- CdO6Pb3Zn2 in Cmm2, orthorhombic, fixed CdSn3Zn2O6 cell: DFT-HSE06 computed bandgap 1.17 eV
- CrFeP2Sr in I-4m2, tetragonal: PET-OMat-S (machine-learned potential) K0 72 GPa
- AuIn2Pd2 in I4mm, tetragonal: rMS-RPBEl near-Fermi-level density of states (DOS, window half-width ≈ 0.2 eV) 0.392 states/eV per atom
- CrPd6Au2 in C2/m: DFT-PBEsol ρ 13.42 g/cm³, average nearest-neighbor distance 2.721 Å, a 8.712 Å, unit-cell edge length b 3.930 Å, unit cell dimension c 8.244 Å, β angle of the conventional unit cell 108.0 deg
- BCo in Pnma, orthorhombic, biaxially strained by +1.5% in the (100) plane: AM05 computed bandgap 0.00 eV [expt.: unstrained BCo (Pnma): band gap = 0 eV (a metal, no gap)]
- C14H12F12I2N2 in P-1, triclinic, under 4 GPa pressure: r²SCAN+D3(BJ) (remark: doubtful: two programs disagree under rVV10) me* 6.92 m₀
- chalcopyrite CdP2Sn, biaxially strained by +1% in the (100) plane: DFT-r2SCAN average volume per atom 25.7 Å^3/atom
- MoO6V2 in P-31m, trigonal, fixed Ta2MoO6 cell: DFT-PBEsol computed bandgap 0.00 eV
- CdGeN2 in I-42d, tetragonal: MACE-MPA-0 (machine-learned potential) K0 145 GPa
- C18H12N2Se2 in P-1, triclinic, under 4 GPa pressure: r²SCAN+D3(BJ) average volume per atom 8.9 Å^3/atom
- GeTa7 in Pm-3, cubic, fixed V7Ge cell: PET-OMat-S (machine-learned potential) K0 560 GPa
- In2MgN4Si in I-42m, tetragonal: DFT-r2SCAN computed minimum vertical band gap 1.869 eV